Computed values

Q: What does rev-vdW-DF2 give for CHCC(ads) on RuAl(110) with Al/Ru termination?
A: The nearest-neighbour C_ads–Ru_surf distance is 1.95 angstrom, the nearest-neighbour C_ads–Al_surf distance is 2.10 angstrom, the largest C-C bond length inside the adsorbate is 1.41 angstrom and the C–H bond length in the adsorbate is 1.10 angstrom.

Task: estimate the rev-vdW-DF2 result for CH3 adsorbed on CO-precovered Ru(10-15) with 8.9 CO per nm² (1.35 nm² cell) (remark: the layer rearranges into a higher form than its reference, and a lower one may exist; the search may have missed a lower arrangement of the layer).
Answer: nearest-neighbour C_ads–Ru_surf distance 2.11 angstrom, nearest-neighbour H_ads–Ru_surf distance 2.01 angstrom and longest C–H bond in the adsorbed species 1.14 angstrom